According to DFT (r2SCAN), an As vacancy near the interface of pseudomorphic In0.5Al0.5As on In0.5Ga0.5As(001) (8.1 Å into the In0.5Al0.5As from interface 2, at a site bonded to 2 Al + 2 In) (remark: one site in one model; one charge is only metastable; the defect moves or rebonds away from this site; includes a wider rearrangement of the stack; not converged with the cell's size; the same calculation in HSE06 missed its lab check) has an ε(-2/-3) − E_VBM, In0.5Ga0.5As of 0.88 eV.
At the hybrid DFT (HSE06) level, interstitial H near the interface of Al2O3 on cation-terminated In0.5Ga0.5As(001) (0.6 Å into the amorphous Al2O3 from interface 1, the upper cation-terminated (001) face of In0.5Ga0.5As against Al2O3, bonded to 1 O at charge +1, bonded to 1 O at charge -1) (remark: one site in one model; one charge is only metastable; the H stays a proton, with its electrons on the stack's own atoms; not converged with the cell's size; this method missed its lab check) shows an ε(+1/0) − E_VBM, In0.5Ga0.5As of 1.71 eV, a (+1/0) charge transition level below the CBM of In0.5Ga0.5As of -1.19 eV, a thermodynamic transition level ε(+1/0) relative to the valence band maximum of amorphous Al2O3 of 4.05 eV and a trap depth below the conduction band of amorphous Al2O3, +1/0 transition of 1.39 eV.